First-principles data

initially clean Nb(110) after adsorption of 26.1 F atoms per nm² (periodic surface cell, 0.92 nm² in area) was studied in r²SCAN+rVV10 (remark: a rebuilt layer, which a real surface needn't reach; from a provisional projection), where its mean ICOHP of the intact Nb–Nb back bonds before modification, for surface Nb bonded to 3 F of the added atoms equals -2.13 eV and its mean ICOHP of the intact Nb–Nb back bonds after modification, for surface Nb bonded to 3 added F equals -1.86 eV.
the protonolysis reaction Sn(CH<sub>3</sub>O)<sub>2</sub>(CH<sub>3</sub>)<sub>2</sub>(g) + CH<sub>3</sub>OH(g) → Sn(CH<sub>3</sub>O)<sub>3</sub>(CH<sub>3</sub>)(g) + CH<sub>4</sub>(g) was studied in ωB97M-V//ωB97X-D3(BJ), where its Eckart κ(T) for the highest transition state at T = 100 °C equals 4.1, its Eckart κ(T) for the highest transition state at T = 200 °C equals 2.2, its Eckart κ(T) for the highest transition state at T = 300 °C equals 1.7 and its Eckart κ(T) for the highest transition state at T = 400 °C equals 1.4.
Within RPBE, a 3-atom tin nucleus on the clean ZrN(100) surface (no reaction with the surface) (remark: the same calculation in r2SCAN+rVV10 missed its lab check; the program warned about an electronic state) is found to have an energy change on going from the flat-lying to the heaped or upright form of 0.24 eV.
Within rev-vdW-DF2, the band of the bend of OH bonded to two Hf (the highest in wavenumber of 4 such; 2 modes per cell) at the reacting site after the step (O)2HfCl2* + H2O → (O)2HfCl(OH)* + HCl (earlier: HfCl4 binds at O-H and loses Cl as HCl, then the grafted group loses Cl as HCl to another O-H) on hydroxyl-terminated monoclinic HfO<sub>2</sub>(-111) with 2.3 terminal and 2.3 bridged OH per nm² (computational cell 1.3 nm² in area) (remark: such values missed their lab check in r2SCAN+rVV10; the product may have lower forms) is found to have an intensity-weighted ⟨ν̃_harm⟩ of 1067 cm^-1.